formula	space group	case	method	remark	substitution energy [eV]
HgCu2SiSe4	Pmn21, orthorhombic	tin-on-silicon substitution, 1 out of 4	r2SCAN meta-GGA	-	0.35
ordered Zr0.625Ti0.375N	Cmm2, orthorhombic	tantalum-on-zirconium substitution (site 1 of 4), 1 out of 10	r2SCAN+SOC	doubtful: it includes the strain energy of another functional's geometry	1.48
Sn4Zn3AgCa2	C222, orthorhombic	germanium-on-tin substitution (site 3 of 3), 1 out of 12	PET-MAD-S 1.6 (machine-learned potential)	-	-0.05
K2NiF4-type Ca2SiO4	-	tin-on-silicon substitution, 1 out of 9	r2SCAN+D3(BJ)	-	4.86
RuTiBa2O6	P4/mmm, tetragonal	phosphorus-on-oxygen substitution (next to 2 Ru), 1 out of 18	DFT (PBEsol)	-	4.42
ordered TaW0.5Mo0.5S4	Imm2, orthorhombic	phosphorus-on-sulfur substitution (site 3 of 4), 1 out of 16	mBEEF	doubtful: it includes the strain energy of another functional's geometry	2.15
ordered W0.25Mo0.75Se1.5Te0.5	Pmm2, orthorhombic	bromine-on-tellurium substitution, 1 out of 4	rev-vdW-DF2	-	0.22
ordered In0.25Ga0.75As0.75Sb0.25	P3m1, trigonal	germanium-on-gallium substitution (next to 1 As and 3 Sb), 1 out of 12	HSE06 hybrid DFT	doubtful: it includes the strain energy of another functional's geometry	1.28
CuLaO3	R-3c, rhombohedral	molybdenum-on-copper substitution, 1 out of 8	r2SCAN meta-GGA	doubtful	-5.98
1T-PtSe2	P-3m1, trigonal	iridium-on-platinum substitution, 1 out of 18	HSE06 hybrid DFT	doubtful: it includes the strain energy of another functional's geometry	0.09
Zn2Ag2Ca	I4/mmm, tetragonal	indium-on-silver substitution, 1 out of 10	rMS-RPBEl	doubtful: it includes the strain energy of another functional's geometry	-0.19
Mg2SiTe4	I-42m	Ga substituting for Si, 1 in 8	DFT (PBEsol)	-	0.25
HfSrO3	Cmcm, orthorhombic	sodium-on-strontium substitution (8-fold site), 1 out of 8	DFT (PBEsol)	-	4.82
Pt3RhLa2Si4	C222, orthorhombic	calcium-on-lanthanum substitution, 1 out of 6	r2SCAN meta-GGA	-	0.82
V2AlC MAX phase	P63/mmc	Ge substituting for C, 1 in 8	DFT (PBEsol)	-	4.91
Zn2Si3O8	C2/m	Cd substituting for Zn, 1 in 6	AM05	doubtful: it includes the strain energy of another functional's geometry	1.57
YSc2In3N6	Pmmm	S substituting for N (next to 4 In and 2 Sc), 1 in 24	r2SCAN+D3(BJ)	doubtful: it includes the strain energy of another functional's geometry	0.63
PtNi3Ge2	P4mm	Ga substituting for Ge (next to 5 Ni and 4 Pt), 1 in 8	DFT (PBEsol)	-	-0.23
CsMg4As3	P4/mmm	S substituting for As (8-fold site), 1 in 12	HSE06 hybrid DFT	doubtful: it includes the strain energy of another functional's geometry	0.48
211 MAX phase AlNb2C	-	oxygen-on-carbon substitution, 1 out of 8	MACE-MPA-0 (machine-learned potential)	-	-0.61
PtPb2	I4/mcm	Ag substituting for Pb, 1 in 16	r2SCAN meta-GGA	-	0.32
ZrI2Cl	Amm2, orthorhombic	sulfur-on-iodine substitution (site 2 of 3), 1 out of 16	r2SCAN+SOC	doubtful: it includes the strain energy of another functional's geometry	-0.60
Ag3PdBa4	Pmm2, orthorhombic	gold-on-palladium substitution, 1 out of 4	TM	doubtful: it includes the strain energy of another functional's geometry	-0.36
w-BN	-	chlorine-on-nitrogen substitution, 1 out of 36	HSE06 hybrid DFT	doubtful: it includes the strain energy of another functional's geometry	14.14